{"formula": "otherwise hydrogen-covered silicon (001)-(2×1) surface", "case": "reaction H2Se(g) → SeH* + H* (dissociative adsorption) at the two atoms of one dimer (bare Si and bare Si), lateral cell area of 2.36 nm²", "xc": "RPBE//r2SCAN+rVV10", "remark": "not checked against measurements", "adsorption energy before reaction, E(adsorbed) − E(separated) [eV]": -0.34, "overall reaction energy, from the separated reactants to the product [eV]": -2.27}
{"formula": "CNH adsorbed on the Si-terminated C54 TiSi2(111) surface", "xc": "rev-vdW-DF2", "remark": "the surface itself rearranges", "q_ads (Bader) [e]": -2.38, "work function change upon adsorption at one adsorbate per 1.36 nm² [eV]": -0.30, "harmonic ν_max of the adsorbate [cm-1]": 3352}
{"formula": "a 2-atom Ru cluster on TiN(111), with a full layer of NH in the places of the next N", "case": "lowest form found, unreacted with the surface", "xc": "GGA-PBEsol", "remark": "the same calculation in r2SCAN+rVV10 missed its lab check; rests on an intact structure that is metastable against reacting with the surface; an idealized termination", "binding energy per atom relative to isolated adatoms (positive = bound) [eV]": -0.56, "dissociation energy for loss of one atom as an isolated adatom [eV]": -1.11, "energy per atom relative to the bulk metal [eV]": 3.87, "average binding energy per atom of the supported cluster, free-atom reference (positive = bound) [eV]": 3.89}
{"formula": "GaN", "case": "fluorine–hydrogen complex (F_i–H_i), charge +1, spin 1/2, about C1 symmetry, nucleus: Ga with 4 N at 1.89 to 1.94 Å, 1.89 Å from the atom with the most spin", "xc": "r2SCAN on HSE06 geometries", "remark": "a lower, rearranged state exists; the isotropic part lacks core polarization; in a test radical the isotropic part was over 25% off the all-electron value", "gallium-69 contact hyperfine constant [MHz]": -86.6, "Ga-69 dipolar hyperfine constant A_dip (A∥ = A_iso + 2A_dip) [MHz]": -2.53}
{"formula": "gaseous NiCl2(C2H4)⁻", "case": "doublet, anion of: dichloro(ethylene)nickel", "xc": "ωB97X-D3(BJ)", "ZPE [eV]": 1.503}
{"formula": "antipolar orthorhombic Pbca HfO2 with a lutetium cation fraction of 12.5% and a compensating oxygen-vacancy concentration of 3.12% of O sites", "case": "zero external stress, random alloy modelled by one Hf28Lu4O62 SQS", "xc": "GGA-PBEsol", "remark": "not checked against measurements", "energy relative to the polar orthorhombic Pca2_1 phase [meV per formula unit]": -3.9}
{"formula": "zinc-blende InAs", "sg": "F-43m", "case": "N on As's site, neutral", "xc": "HSE06 (partly with r2SCAN force constants) + T-matrix", "remark": "not checked against measurements", "phonon-scattering resonance frequency f_res [THz]": 2.6}
{"formula": "tetragonal HfO2:Ge (P42/nmc, Ge at 18.8% of cations)", "case": "zero external stress, random alloy modelled by one Hf26Ge6O64 SQS", "xc": "r2SCAN+rVV10", "remark": "the tetragonal cell is distorted, and is tetragonal only on average", "calculated density [g/cm³]": 9.665, "effective frequency of the polar phonons [cm-1]": 262}